1. CoSi2 in Fm-3m, free-standing 1.24 nm thick (100) film, 9 atomic layers, both faces Si-terminated, with 7.1 N atoms/nm² adsorbed in an ordered layer on the top face, 300 K, current along [001]: PBEsol on rescaled r2SCAN geometries (remark: not checked against measurements) ballistic conductance per width 9.53 G₀/nm, ballistic conductance per cross-sectional area 0.596 ×10¹⁵ S/m², ratio to the bulk's ballistic conductance per area 0.739, ratio to the bulk's conductivity (at the same constant relaxation time) 0.598, ratio to the clean film's ballistic conductance (along the same crystal direction) 0.642
2. titanium disilicide (TiSi₂) in No. 63, isolated 0.53 nm thick (001) slab, conduction along [11̄0] at 300 K, 3 atomic planes thick: RPBE on rescaled r2SCAN geometries (remark: not checked against measurements) ballistic conductance per width (Fermi level shifted by -0.2 eV) 4.61 G₀/nm, ballistic conductance per width (Fermi level shifted by -0.1 eV) 4.47 G₀/nm, ballistic conductance per width (Fermi level shifted by +0.1 eV) 4.57 G₀/nm, ballistic conductance per width (Fermi level shifted by +0.2 eV) 4.75 G₀/nm
3. nickel monoaluminide (NiAl) in No. 221, isolated 0.74 nm thick (111) slab, 9 atomic layers thick, Al-terminated top and bottom, top side covered with 7.1 ordered H adatoms per nm², current in the [12̄1] direction at 300 K: r²SCAN (remark: not checked against measurements) ballistic conductance per width (Fermi level shifted by -0.2 eV) 8.00 G₀/nm, ballistic conductance per width (Fermi level shifted by -0.1 eV) 6.74 G₀/nm, ballistic conductance per width (Fermi level shifted by +0.1 eV) 7.83 G₀/nm, ballistic conductance per width (Fermi level shifted by +0.2 eV) 7.31 G₀/nm
4. ruthenium metal (Ru) in No. 194, isolated 1.71 nm thick (0001) slab, 8 atomic layers thick, top surface covered by an ordered hydrogen overlayer at 7.9 atoms nm⁻², T = 300 K, current ∥ [112̄0]: PBEsol on rescaled r2SCAN geometries (remark: not checked against measurements) ballistic conductance per width 30.9 G₀/nm, ballistic conductance per cross-sectional area 1.41 ×10¹⁵ S/m², ratio to the bulk's ballistic conductance per area 0.959, ratio to the bulk's conductivity (at the same constant relaxation time) 0.763, ratio to the clean film's ballistic conductance (along the same crystal direction) 0.914
5. molybdenum disilicide (MoSi₂) in No. 139, isolated 0.23 nm thick (110) slab, thickness 1 ML, temperature 300 K, current direction [11̄0]: r²SCAN (remark: not checked against measurements; magnetic here, unlike the bulk, perhaps spuriously) ballistic conductance per width (Fermi level shifted by -0.2 eV) 4.47 G₀/nm, ballistic conductance per width (Fermi level shifted by -0.1 eV) 4.61 G₀/nm, ballistic conductance per width (Fermi level shifted by +0.1 eV) 5.13 G₀/nm, ballistic conductance per width (Fermi level shifted by +0.2 eV) 4.89 G₀/nm
6. molybdenum phosphide (MoP) in No. 187, isolated 1.75 nm thick (0001) slab, thickness 11 atomic layers, two Mo-terminated surfaces, T = 300 K, I ∥ [11̄00]: r²SCAN (remark: not checked against measurements) ballistic conductance per width (Fermi level shifted by -0.2 eV) 14.3 G₀/nm, ballistic conductance per width (Fermi level shifted by -0.1 eV) 12.9 G₀/nm, ballistic conductance per width (Fermi level shifted by +0.1 eV) 11.8 G₀/nm, ballistic conductance per width (Fermi level shifted by +0.2 eV) 12.3 G₀/nm
7. metallic rhodium (Rh) in No. 225, isolated 0.76 nm thick (100) slab, 4 atomic layers thick, top surface covered by an ordered nitrogen overlayer at 6.9 atoms nm⁻², T = 300 K, current ∥ [001]: RPBE on rescaled r2SCAN geometries (remark: not checked against measurements) ballistic conductance per width 13.4 G₀/nm, ballistic conductance per cross-sectional area 1.35 ×10¹⁵ S/m², ratio to the bulk's ballistic conductance per area 0.578, ratio to the bulk's conductivity (at the same constant relaxation time) 0.337
8. tungsten disilicide (WSi₂) in No. 139, isolated 1.19 nm thick (101) slab, [11̄1̄] transport at 300 K, 12 atomic layers, two Si-terminated surfaces with an as-cut outer Si–W interlayer distance of 0.99 Å: RPBE on rescaled r2SCAN geometries (remark: not checked against measurements) ballistic conductance per width 6.47 G₀/nm, ballistic conductance per cross-sectional area 0.418 ×10¹⁵ S/m², ratio to the bulk's ballistic conductance per area 2.62, ratio to the bulk's conductivity (at the same constant relaxation time) 1.20
9. Ir in Fm-3m, free-standing 0.96 nm thick (100) film, 5 atomic layers, 300 K, current along [011]: PBEsol + non-self-consistent spin-orbit coupling on rescaled r2SCAN geometries (remark: not checked against measurements) ballistic conductance per width 18.0 G₀/nm, ballistic conductance per cross-sectional area 1.45 ×10¹⁵ S/m², ratio to the bulk's ballistic conductance per area 0.749, ratio to the bulk's conductivity (at the same constant relaxation time) 0.587
10. Ru₂Si in No. 62, isolated 0.99 nm thick (001) slab, [100] transport at 300 K, 16 atomic layers, two Si-terminated surfaces with an as-cut outer Si–Ru interlayer distance of 0.24 Å: PBEsol + non-self-consistent spin-orbit coupling on rescaled r2SCAN geometries (remark: not checked against measurements) ballistic conductance per width 4.90 G₀/nm, ballistic conductance per cross-sectional area 0.387 ×10¹⁵ S/m², ratio to the bulk's ballistic conductance per area 0.788, ratio to the bulk's conductivity (at the same constant relaxation time) 0.573
11. nickel disilicide (NiSi₂) in No. 225, isolated 2.87 nm thick (100) slab, thickness 21 atomic layers, two Si-terminated surfaces, T = 300 K, I ∥ [001]: PBEsol on rescaled r2SCAN geometries (remark: not checked against measurements) ballistic conductance per width 21.9 G₀/nm, ballistic conductance per cross-sectional area 0.591 ×10¹⁵ S/m², ratio to the bulk's ballistic conductance per area 1.07, ratio to the bulk's conductivity (at the same constant relaxation time) 0.988
12. tungsten carbide (WC) in No. 187, isolated 2.98 nm thick (0001) slab, thickness 21 atomic layers, two W-terminated surfaces, T = 300 K, I ∥ [112̄0]: r²SCAN (remark: not checked against measurements) ballistic conductance per width 11.7 G₀/nm, ballistic conductance per cross-sectional area 0.305 ×10¹⁵ S/m², ratio to the bulk's ballistic conductance per area 1.15, ratio to the bulk's conductivity (at the same constant relaxation time) 1.10
13. Al in Fm-3m, free-standing 5.07 nm thick (111) film, 22 atomic layers, 300 K, current along [10-1]: RPBE on rescaled r2SCAN geometries (remark: not checked against measurements) ballistic conductance per width 78.5 G₀/nm, ballistic conductance per cross-sectional area 1.18 ×10¹⁵ S/m², ratio to the bulk's ballistic conductance per area 0.817, ratio to the bulk's conductivity (at the same constant relaxation time) 0.678
14. PtSi in Pnma, free-standing 0.9 nm thick (010) film, 5 atomic layers, 300 K, current along [100]: r²SCAN (remark: not checked against measurements) ballistic conductance per width (Fermi level shifted by -0.2 eV) 5.00 G₀/nm, ballistic conductance per width (Fermi level shifted by -0.1 eV) 4.91 G₀/nm, ballistic conductance per width (Fermi level shifted by +0.1 eV) 4.41 G₀/nm, ballistic conductance per width (Fermi level shifted by +0.2 eV) 4.73 G₀/nm
15. cobalt (Co) in No. 225, isolated 1.73 nm thick (100) slab, conduction along [011] at 300 K, 10 atomic planes thick: GGA-PBEsol (remark: not checked against measurements) ballistic conductance per width (Fermi level shifted by -0.2 eV) 31.3 G₀/nm, ballistic conductance per width (Fermi level shifted by -0.1 eV) 31.7 G₀/nm, ballistic conductance per width (Fermi level shifted by +0.1 eV) 32.9 G₀/nm, ballistic conductance per width (Fermi level shifted by +0.2 eV) 33.5 G₀/nm
16. niobium arsenide (NbAs) in No. 109, isolated 1.77 nm thick (001) slab, 12-atomic-layer asymmetric slab, ordered H adsorption on the Nb-terminated top side at 8.3 × 10¹⁴ atoms/cm², 300 K, conduction along the high-conductance in-plane <100> axis: r²SCAN (remark: not checked against measurements; magnetic here, unlike the bulk, perhaps spuriously; functionals differ widely on its moments) ballistic conductance per width 5.82 G₀/nm, ballistic conductance per cross-sectional area 0.255 ×10¹⁵ S/m², ratio to the bulk's ballistic conductance per area 5.06, ratio to the bulk's conductivity (at the same constant relaxation time) 4.10, share of the ballistic conductance in the majority spin channel 45 %, ratio to the clean film's ballistic conductance (along the same crystal direction) 1.14
17. RhSi in P213, free-standing 0.81 nm thick (111) film, 12 atomic layers, unlike faces with the top one Rh-terminated and cut 0.81 Å above the next Si layer, 300 K, current along [1-21]: r²SCAN (remark: not checked against measurements; very sensitive to the Fermi level) ballistic conductance per width (Fermi level shifted by -0.2 eV) 2.65 G₀/nm, ballistic conductance per width (Fermi level shifted by -0.1 eV) 3.79 G₀/nm, ballistic conductance per width (Fermi level shifted by +0.1 eV) 1.30 G₀/nm, ballistic conductance per width (Fermi level shifted by +0.2 eV) 0.0770 G₀/nm
18. NbSi2 in P6222, free-standing 0.22 nm thick (0001) film, 1 atomic layer, 300 K, current along [10-10]: r²SCAN (remark: not checked against measurements; magnetic here, unlike the bulk, perhaps spuriously; another spin state competes) ballistic conductance per width (Fermi level shifted by -0.2 eV) 4.39 G₀/nm, ballistic conductance per width (Fermi level shifted by -0.1 eV) 4.69 G₀/nm, ballistic conductance per width (Fermi level shifted by +0.1 eV) 5.12 G₀/nm, ballistic conductance per width (Fermi level shifted by +0.2 eV) 5.43 G₀/nm
19. AlPt in No. 198, isolated 0.84 nm thick (111) slab, asymmetric slab of 12 atomic layers, Pt-terminated top surface cut 0.87 Å above the next Al layer, T = 300 K, transport along [101̄]: RPBE on rescaled r2SCAN geometries (remark: not checked against measurements) ballistic conductance per width 3.39 G₀/nm, ballistic conductance per cross-sectional area 0.307 ×10¹⁵ S/m², ratio to the bulk's ballistic conductance per area 1.36, ratio to the bulk's conductivity (at the same constant relaxation time) 0.729
20. copper (Cu) in No. 225, isolated 1.07 nm thick (100) slab, 6 atomic layers thick, top surface covered by an ordered hydrogen overlayer at 7.8 atoms nm⁻², T = 300 K, current ∥ [011]: RPBE on rescaled r2SCAN geometries (remark: not checked against measurements) ballistic conductance per width 9.81 G₀/nm, ballistic conductance per cross-sectional area 0.690 ×10¹⁵ S/m², ratio to the bulk's ballistic conductance per area 0.617, ratio to the bulk's conductivity (at the same constant relaxation time) 0.443, ratio to the clean film's ballistic conductance (along the same crystal direction) 0.629
21. nickel monosilicide (NiSi) in No. 62, isolated 0.67 nm thick (010) slab, 4 atomic layers thick, top surface covered by an ordered fluorine overlayer at 3.5 atoms nm⁻², T = 300 K, current ∥ [100]: PBEsol on rescaled r2SCAN geometries (remark: not checked against measurements) ballistic conductance per width (Fermi level shifted by -0.2 eV) 3.55 G₀/nm, ballistic conductance per width (Fermi level shifted by -0.1 eV) 3.83 G₀/nm, ballistic conductance per width (Fermi level shifted by +0.1 eV) 5.16 G₀/nm, ballistic conductance per width (Fermi level shifted by +0.2 eV) 5.35 G₀/nm
22. CuAl2 in I4/mcm, free-standing 0.57 nm thick (110) film, 5 atomic layers, both faces Al-terminated and cut 1.35 Å above the next Al layer, with 4.9 N atoms/nm² adsorbed in an ordered layer on the top face, 300 K, current along [1-1-1]: r²SCAN (remark: not checked against measurements) ballistic conductance per width (Fermi level shifted by -0.2 eV) 3.13 G₀/nm, ballistic conductance per width (Fermi level shifted by -0.1 eV) 4.59 G₀/nm, ballistic conductance per width (Fermi level shifted by +0.1 eV) 5.41 G₀/nm, ballistic conductance per width (Fermi level shifted by +0.2 eV) 4.60 G₀/nm
23. TaN in P-6m2, free-standing 0.43 nm thick (0001) film, 3 atomic layers, both faces Ta-terminated, 300 K, current along [1-100]: r²SCAN (remark: not checked against measurements; magnetic here, unlike the bulk, perhaps spuriously; functionals differ widely on its moments) ballistic conductance per width (Fermi level shifted by -0.2 eV) 8.56 G₀/nm, ballistic conductance per width (Fermi level shifted by -0.1 eV) 7.37 G₀/nm, ballistic conductance per width (Fermi level shifted by +0.1 eV) 5.98 G₀/nm, ballistic conductance per width (Fermi level shifted by +0.2 eV) 5.00 G₀/nm
24. ruthenium aluminide (RuAl) in No. 221, isolated 1.05 nm thick (110) slab, 5 atomic layers thick, top surface covered by an ordered fluorine overlayer at 7.9 atoms nm⁻², T = 300 K, current ∥ [001]: r²SCAN (remark: not checked against measurements; magnetic here, unlike the bulk, perhaps spuriously; functionals differ widely on its moments) ballistic conductance per width 14.4 G₀/nm, ballistic conductance per cross-sectional area 1.06 ×10¹⁵ S/m², ratio to the bulk's ballistic conductance per area 0.837, ratio to the bulk's conductivity (at the same constant relaxation time) 0.645, share of the ballistic conductance in the majority spin channel 46 %, ratio to the clean film's ballistic conductance (along the same crystal direction) 0.943